Compound, Space group, Case, Method, Result
Hf2TaNbC4, "P2/m, monoclinic", -, PBEsol, DOS near E_F (about ±0.4 eV) 0.283 states/eV per atom
Fe2Co5, -, "slab model of the (100) surface, t_film ≈ 8 Å, surface ∥ parent {310}_cubic, outermost Fe → Mn", r2SCAN, DOS near E_F (about ±0.2 eV) 0.674 states/eV per atom; degree of spin polarisation around E_F -68.75 %; highest spin magnetic moment among all atomic sites 3.936 μB
Sn2ZrPtS8, -, nanosheet, PBE, E_vac − E_VBM 6.4 eV
ordered Ga0.8Al0.2P, "Imm2, orthorhombic", "Al_P^× defect (next to 4 Ga), supercell size: 30 atoms", LDA, computed max. energy gap near E_F 0.771 eV; computed highest occupied to lowest unoccupied eigenvalue gap 0.000 eV
Sn2Sb2Se5 (010), "Cm, monoclinic", 5.9 Å thick film, LDA, computed bandgap energy 1.1 eV
Pt3Ge2, "Cmcm, orthorhombic", "Bi_Ge defect (7-fold site), Bi doping level: 8.33%", PBEsol, DOS near E_F (about ±0.4 eV) 0.374 states/eV per atom
Pd2SiGe, Pmc21, "(010) surface, 6.2 Å film", LDA, DOS near E_F (about ±0.2 eV) 0.460 states/eV per atom
Y3AlO6, Cmc21, -, PBE, computed bandgap energy 4.5 eV
TiCoBi, F-43m, "(110) surface, 6.3 Å film", PBEsol, surface energy γ 1.7 J/m^2
RuAuGe2 (100), "Pmn21, orthorhombic", 5.5 Å thick film, PW91, electron work function 4.5 eV
MoPt2-type VPt2, Immm, "(001) surface, 4.2 Å film", MEAM (force field), surface energy γ 2.9 J/m^2
Ba2ScTaO6, "Pmm2, orthorhombic", "V_O^× defect (site 4 of 5), 30-atom cell, μ_i = μ_i(pure element)", PBE, defect formation enthalpy ΔH_f 6.2 eV